{"compound": "2H-MoTe2", "system": "Sb substituting for Te", "method": "HSE06", "shortest Sb–Mo separation, defect charge 0 [angstrom]": 2.71, "magnitude of the Sb displacement from its lattice site for defect charge 0 [angstrom]": 0.06}